DFT results

Task: estimate the PBEsol result for CuCo2Sn2 [Pmma] (+0.8% biaxial strain in the (100) plane).
Answer: density of states within about 0.2 eV of the Fermi level 0.677 states/eV per atom, spin polarisation near the Fermi level -18.49 %, largest spin moment on one atom 0.367 μB, energy relative to the unstrained cell 1.577 meV/atom and mean in-plane stress, positive in tension 2.345 GPa

Q: What does OFR2 give for cubic Zr4BN3 [Pm-3m] (at 6 GPa)?
A: The volume is 12.2 Å³ per atom.